Calculated properties

[r2SCAN meta-GGA] Mn2Pd5Cu (I4/mmm): log moment slope with log volume = 0.14, hydrostatic bulk modulus = 161 GPa